- 3C-SiC (F-43m), Sc on Si's site, in its lowest form at each charge: HSE (remark: the spin is unsure; a charge isn't stable at this strain; not checked against measurements) strain-induced change in formation energy of the defect in charge state +1 with the Fermi level at the valence band maximum, most favourable orientation, (001) biaxial strain of -2% 376 meV, strain-induced change in formation energy of the defect in charge state +1 with the Fermi level at the valence band maximum, most favourable orientation, (001) biaxial strain of +2% -262 meV, formation energy at -1% strain under [110] uniaxial stress relative to the unstrained crystal, charge state +1, energetically most favourable orientation, Fermi level at the valence band maximum 152 meV